Simulation summary

gaseous YEt2(NH2), name: amidodiethylyttrium by ωB97M-V without VV10//ωB97X-D3(BJ) => dipole moment 1.39 D
amorphous 3:1:1 indium-gallium-zinc oxide, O atom (bonded to 2 In and 1 Ga; 2.80 Å from the defect) at interstitial H (charge -1; as H on metal; nearest metals Zn at 1.6 Å, In at 2.0 Å, In at 2.7 Å, Ga at 3.1 Å and In at 3.4 Å) by HSE06 on r2SCAN geometries (remark: such values missed their lab check; a learned potential made the glass; usually not the lowest form at this charge) => C_Q(¹⁷O) 5.33 MHz
CH3O* on Co/Si-terminated CoSi2(110), slab cell with a surface area of 1.21 nm² by rev-vdW-DF2 (remark: not checked against measurements; the surface itself rearranges; at best metastable in rev-vdW-DF2; lies above a mixture of thinner and denser layers in rev-vdW-DF2; may be far too high, as forms that rebuild the surface were set aside) => adsorbate formation energy, averaged over all adsorbates at 12.4/nm², with respect to CH4(g), H2O(g) and H2(g) 0.98 eV
a-In-Zn-O (cation ratio In:Zn = 1:5), quenched sample no. 6, free of defects by LAK ΔSCF on r2SCAN geometries (remark: such values missed their lab check; a learned potential made the glass) => change in the mean O 1s − In 3d binding energy difference relative to crystalline In2O3 0.04 eV, change in the mean O 1s − Zn 2p binding energy difference relative to crystalline ZnO -0.57 eV
zinc-blende ZnS in F-43m, interstitial As, in the lowest form on its migration path by DFT-r2SCAN (remark: a rival form or path lies close; not checked against measurements) => lowest diagonal component of the elastic dipole tensor in its principal axes, for charge state -1 and a Fermi level at the valence band edge (positive if it swells the crystal) 12.6 eV, second-largest principal value of the elastic dipole tensor Pij at q = -1 with the Fermi level at the valence band edge (positive sign for expansion) 14.2 eV, largest eigenvalue of the defect force-dipole tensor at charge -1, with the Fermi level at the valence band edge (positive when the defect expands the lattice) 18.0 eV
monoclinic zirconia in P21/c, La_Zr-Cl_O complex, ground-state configuration in each charge state by DFT-HSE06 (remark: the supercell may bias an open shell's anisotropy; unreliable, as a carrier is only weakly bound; not checked against measurements) => lowest diagonal component of the elastic dipole tensor in its principal axes, for charge state -1 and a Fermi level at the valence band edge (positive if it swells the crystal) 14.0 eV, second-largest principal value of the elastic dipole tensor Pij at q = -1 with the Fermi level at the valence band edge (positive sign for expansion) 27.5 eV, largest eigenvalue of the defect force-dipole tensor at charge -1, with the Fermi level at the valence band edge (positive when the defect expands the lattice) 37.8 eV
monoclinic hafnium oxide in P21/c, In_Hf-F_O complex, charge -2, on the O site with 3 Hf at 2.04 to 2.14 Å, atom: Hf with 6 O at 2.00 to 2.33 Å and 1 F at 2.33 Å, 2.2 Å from the defect by r2SCAN ΔSCF (remark: such values missed their lab check, which had only other elements; the frozen core may make Hf's shifts 10 to 20% too large) => Hf 4f core-electron binding energy shift (ΔCEBE) relative to the pristine lattice -0.54 eV, initial-state contribution to the Hf 4f core-level shift relative to the perfect crystal -0.22 eV, screening contribution to the Hf 4f binding-energy shift with respect to the pristine crystal -0.32 eV
iridium in Fm-3m, cleavage along a (111) plane decorated with H interstitials, H areal density 5.21 nm⁻², i.e. 1 per 3 in-plane primitive cells, uncharged cell, interlayer spacing 2.22 Å at the cut by PBEsol on rescaled r2SCAN geometries => E_seg per H atom (bulk → relaxed cleavage surface, negative values weaken cohesion) -1.43 eV, relative change in relaxed work of separation with respect to the pure crystal -22.5 %
third transition state in the aqueous cleavage of the Si-O bond of Si(CH2CH2CF3)(OH)2-OSiH3 (a cluster model of a low-k film or a silane's monolayer) by water (helped by H3PO4), 3 further explicit waters, etchant at 1 mol/L, associative path; at this point: Si-O breaks and H transfer by B3LYP-D4/C-PCM => distance between the central Si and the leaving O 1.937 Å, magnitude of the unstable-mode frequency 683 1/cm
the aqueous oxidation of the Si-Si bond of SiH(OSiH3)2-SiH3 (a cluster model of silicon's native oxide) by H2O2 with HF, 3 further explicit waters, etchant at 1 mol/L, its parts already together, one-step oxidation by r2SCAN-D4/SMD//B3LYP-D4 (remark: this method missed its lab check) => Gibbs energy change ΔG for forming the prereaction complex from the separated reactants at 25 °C 34.1 kJ/mol, transition-state Gibbs free energy relative to separated reactants, formation of 2 Si-O bonds with Si-Si and O-O cleavage and 4 H transfers at 25 °C 57.0 kJ/mol, relative Gibbs energy of the post-reaction complex (25 °C, separated reactants as zero) -519.0 kJ/mol
SF6 adsorbed on a free monolayer of WS2, coverage 0.72 per nm², intact by r2SCAN+rVV10 => shortest nonbonded F···S distance between adsorbate F and surface S 3.38 Å, largest change in S-F bond length on adsorption -0.001 Å
the gas-phase abstraction Ta((CH3)3CN)(N(CH3)2)3 + OH → Ta(CH3C(CH2)(CH3)N)(N(CH3)2)3 + H2O by ωB97X-D3(BJ) => Hirshfeld partial charge on the Ta atom of the first product 0.67 e, distance between the newly bonded O and H atoms in the second product 0.96 Å, Mayer bond index for the O-H bond formed in the second product 1.00, Hirshfeld charge on O in the second product -0.33 e
gas-phase reaction [AlMe2(OAc)]2 → 2 AlMe2(OAc) by a collision-limit estimate on ωB97M-V//PBE0-D3(BJ) (remark: not checked against measurements) => log₁₀ of the upper-bound high-pressure-limit rate coefficient in s⁻¹ at 200 °C 5.2, log₁₀ of the upper-bound high-pressure-limit rate coefficient in s⁻¹ at 300 °C 7.5, log₁₀ of the upper-bound high-pressure-limit rate coefficient in s⁻¹ at 400 °C 9.1
reactant adduct in the vapor-phase protolysis step Hf(NH2)I3 + NH3 → Hf(NH2)2I2 + HI, calculated as a singlet by ωB97X-D3(BJ) => H-I bond distance (bond that forms during the reaction) 3.31 Å, Mayer bond order for the hydrogen–iodine bond established in the course of the reaction 0.00
O vacancy close to the GaAs(110)/HfO2 interface, a-HfO2 region, 4.2 Å from interface 1 (top face of GaAs(110) facing HfO2), 4-fold coordinated to Hf by HISS (remark: one site in one model; includes a wider rearrangement of the stack; the same calculation in HSE06 missed its lab check) => spacing of the (q/q−1) and (q+1/q) charge transition levels, U_eff = ε(q/q−1) − ε(q+1/q), at q = -1 0.48 eV
wurtzite GaN with Mg on 4.17% of the cation sites and Ge on 4.17% of the cation sites, stress-free, one quasi-random Ga44Mg2Ge2N48 cell, lowest unconstrained path found for polarization reversal in 48 formula units by DFT-r2SCAN (remark: not checked against measurements) => energy barrier for polarization reversal 110.3 meV per formula unit
elementary step Al(CH3)2Cl* → Al(CH3)Cl* + CH3* over the Al/Rh termination of RhAl(110) after deposition of 15.8 Al atoms per nm², slab cell with a surface area of 1.01 nm² by harmonic transition-state theory on rev-vdW-DF2 (remark: this method missed its lab check on clean surfaces' barriers; the surface itself rearranges; may be too fast, as any rise to the separated fragments isn't counted) => log10 of the forward rate constant in s⁻¹ at 200 °C 12.3, log10 of the forward rate constant in s⁻¹ at 300 °C 12.4, log10 of the forward rate constant in s⁻¹ at 400 °C 12.4, log10 of the reactive sticking probability at 300 °C 0.0
InAl3As4 in P-43m, Hf on Al's site, an ordered alloy by DFT-HSE06 => closest hafnium–arsenic distance, charge state +1 2.60 Å, displacement of Hf from the lattice site in charge state +1 0.02 Å, closest hafnium–arsenic distance, charge state 0 2.61 Å, displacement of Hf from the lattice site in charge state 0 0.01 Å
polar orthorhombic (Pca21) Hf0.5Zr0.5O2 with Ba on 3.12% of the cation sites and compensating vacancies on 1.56% of the O sites, (001) film at +1% biaxial strain, one quasi-random Zr16Hf15BaO63 cell, uniform polarization reversal with oxygen crossing the cation planes, through Pbcm by r2SCAN+rVV10 (remark: this method missed its lab check; real films switch at far lower fields) => intrinsic coercive field from the maximum slope of the switching path, forward 16.1 MV/cm, homogeneous-switching coercive field from the path's steepest slope, backward 16.0 MV/cm
single Ag adatom on 1.5% biaxially tensile-strained W(110) by transition-state theory on RPBE (remark: not checked against measurements; the prefactor is assumed, and may be tenfold off) => rate constant k_hop(25 °C) per path, easiest direction 1.1e+10 s⁻¹, rate constant k_hop(100 °C) per path, easiest direction 4.9e+10 s⁻¹, rate constant k_hop(250 °C) per path, easiest direction 2.9e+11 s⁻¹
4H-silicon carbide, Si_C-Mg_Si complex, 4H polytype, charge +1, spin 1/2, on the hexagonal site of Si and the quasi-cubic site of C, about Cs symmetry, nucleus: C with 4 Si at 1.86 to 1.90 Å, 3.44 Å from the atom with the most spin, mean of 2 alike by r2SCAN on HSE06 geometries (remark: this charge is never the stable one; in a test radical the isotropic part was over 25% off the all-electron value) => ¹³C isotropic hyperfine parameter a_iso 8.00 MHz, axial component b of the carbon-13 hyperfine tensor (A∥ = a + 2b) 2.47 MHz
low-cristobalite SiO2(101) (single-silanol coverage: 4.9 nm⁻²), band of the O-H stretch of OH bonded to Si (one mode per cell) at the reacting site before the step O-SiMe3* + SiCl4 → O-SiCl3* + SiMe3Cl (earlier: SiMe3(NMe2) binds at O-H and loses NMe2 as HNMe2), 1.6 nm² per periodic cell by r2SCAN+rVV10 (remark: such values missed their lab check in r2SCAN+rVV10) => harmonic wavenumber 3783 1/cm, Morse estimate of the anharmonic vibrational wave number 3594 1/cm, harmonic wavenumber with deuterium substituted for hydrogen 2755 1/cm
cubic yttrium oxide in Ia-3, V_O-Al_Y complex, +2 charge state, on the yttrium site with 6 oxygen neighbors between 2.25 and 2.33 Å by DFT-r2SCAN (remark: such values missed their lab check) => O 1s initial-state CLS (binding-energy scale, perfect-crystal reference) of one atom at a distance of 1.7 Å from the defect centre 1.06 eV, O 1s initial-state CLS (binding-energy scale, perfect-crystal reference) of one atom at a distance of 1.8 Å from the defect centre 0.93 eV, O 1s initial-state CLS (binding-energy scale, perfect-crystal reference) of one atom at a distance of 2.6 Å from the defect centre 0.60 eV, initial-state O 1s BE shift vs. pristine bulk (one atom at 3.0 Å from the defect center, lower-valued of 2 distinct environments there) -0.21 eV, initial-state ΔEB(O 1s) w.r.t. perfect crystal (one atom at r = 3.0 Å from defect center, higher-valued of 2 site types at this r) 0.81 eV, O 1s initial-state CLS (binding-energy scale, perfect-crystal reference) of one atom at a distance of 3.5 Å from the defect centre 0.76 eV
gaseous MgCp(vinyl), name: (cyclopentadienyl)(vinyl)magnesium by G0W0@ωB97X-D3(BJ)//ωB97X-D3(BJ) (remark: not checked against measurements) => ionisation energy of occupied level 8, counted from the highest, degenerate levels grouped 17.6 eV, ionisation energy of occupied level 9, counted from the highest, degenerate levels grouped 17.9 eV, ionisation energy of occupied level 10, counted from the highest, degenerate levels grouped 18.1 eV, ionisation energy of occupied level 11, counted from the highest, degenerate levels grouped 22.6 eV, ionisation energy of occupied level 12, counted from the highest, degenerate levels grouped 23.1 eV, ionisation energy of occupied level 13, counted from the highest, degenerate levels grouped 27.1 eV
alpha-molybdenum ditelluride, vanadium dopant on a Mo site by DD-RSH-CAM (remark: this method missed its lab check) => q_max (stable charge states) 0.00 e, lowest thermodynamically stable charge state -1 e
wurtzite gallium nitride in P63mc, H_i-Fe_Ga complex, ground-state configuration in each charge state by DFT-HSE06 (remark: not checked against measurements) => lowest diagonal component of the elastic dipole tensor in its principal axes, for charge state +1 and a Fermi level at the valence band edge (positive if it swells the crystal) 7.4 eV, second-largest principal value of the elastic dipole tensor Pij at q = +1 with the Fermi level at the valence band edge (positive sign for expansion) 9.8 eV, largest eigenvalue of the defect force-dipole tensor at charge +1, with the Fermi level at the valence band edge (positive when the defect expands the lattice) 9.8 eV
SiH3CH3 adsorbed on Si-terminated tetragonal WSi2(112) precovered with 16.9 F per nm², 1.24 nm² cell by rev-vdW-DF2 (remark: the surface itself rearranges; the layer rearranges into a lower form than its reference; the layer has a lower arrangement that the search missed; may include a further rebuilding of the surface) => internal C-H bond length of the adsorbate 1.10 Å, internal C-Si bond length of the adsorbate 1.87 Å, longest Si–H bond in the adsorbed species 1.50 Å
amorphous In-Zn oxide (In:Zn = 1:2), H atom (neighbours In at 1.87 Å (which has 4 O), Zn at 1.91 Å (4 O); nearest O at 2.62 and 2.74 Å) at an O vacancy holding two H (charge +2; as one H on metal and a hydroxyl; the missing O was bonded to 2 In and 2 Zn; nearest metals In at 2.1 Å, Zn at 2.1 Å, Zn at 2.4 Å, In at 2.8 Å and Zn at 3.0 Å) by LAK on r2SCAN geometries (remark: such values missed their lab check, which had only other elements; a learned potential made the glass) => electric quadrupole coupling constant C_Q of the ²H nucleus 0.050 MHz, electric-field-gradient (EFG) asymmetry η 0.11
amorphous 3:1:2 indium-gallium-zinc oxide, O atom (neighbours Zn at 2.02 Å (which has 5 O), In at 2.11 Å (5 O), In at 2.19 Å (5 O), In at 2.21 Å (5 O); 2.55 Å from the defect) at an O vacancy holding two H (charge 0; as two H on metals; the missing O was bonded to 4 In; nearest metals In at 2.1 Å, In at 2.2 Å, In at 2.5 Å, In at 2.5 Å and Ga at 3.6 Å) by DFT-r2SCAN (remark: not checked against measurements; a learned potential made the glass; with the core hole its sign may differ) => initial-state oxygen 1s core-electron binding energy minus its mean value in the film without defects 0.29 eV, initial-state contribution to the O 1s binding energy shift, referenced to the same atom with no defect present 0.54 eV
wurtzite AlN with Hf on 6.25% of the cation sites and compensating vacancies on 2.08% of the cation sites, (0001) film at -1% biaxial strain, one quasi-random Al44Hf3N48 cell, uniform polarization reversal through the layered hexagonal structure by DFT (LDA) (remark: the same calculation in r2SCAN+rVV10 missed its lab check; real films switch at far lower fields) => intrinsic coercive field from the maximum slope of the switching path, forward 32.6 MV/cm, homogeneous-switching coercive field from the path's steepest slope, backward 32.6 MV/cm
zinc-blende GaAs in F-43m, Bi on Ga's site, net spin 0 μB at charge +2 and 1 μB at charge +1 by DD-r2SCAN (remark: such values missed their lab check) => lattice relaxation energy in charge state +2, starting from the relaxed structure of charge state +1 0.12 eV, Huang–Rhys factor in charge state +2, starting from the geometry of charge state +1 5.8, effective vibrational quantum ħΩ at charge +2 along the generalized coordinate Q between charge states +2 and +1 20 meV, lattice relaxation energy in charge state +1, starting from the relaxed structure of charge state +2 0.13 eV, Huang–Rhys factor in charge state +1, starting from the geometry of charge state +2 6.0, effective vibrational quantum ħΩ at charge +1 along the generalized coordinate Q between charge states +2 and +1 21 meV
deprotonation of [Au(C5H7O2)(H2O)] to [Au(C5H7O2)(OH)]⁻ and H⁺ in aqueous solution, ligand, in any protonation state: acetylacetonate by r2SCAN-D4/SMD//B3LYP-D4 with 12 explicit outer waters (remark: the same calculation in ωB97M-V/SMD missed its lab check; the method's mean absolute error on like measurements is 2.6 log units) => acid ionization constant (pK_a) at 25 °C 6.4